crystal & case & method & remark & mean cation q_Bader (cation layer 7 from the higher-E_vac face) [e] & mean cation q_Bader (cation layer 8 from the higher-E_vac face) [e] & mean cation q_Bader (cation layer 9 from the higher-E_vac face) [e] & mean cation q_Bader (cation layer 10 from the higher-E_vac face) [e] \\
\hline
freestanding (10-10)-oriented α-Ga2O3 (corundum structure, R-3c) film 10 cation layers thick & indexed on a 5.0 × 5.0 × 13.4 Å cell, with 7 H2O taken up on each face per 67 Å² cell & r2SCAN+rVV10 & not checked against measurements; some molecules are loosely bound and turn easily; sensitive to the arrangement of H & 1.98 & 1.97 & 1.98 & 1.98 \\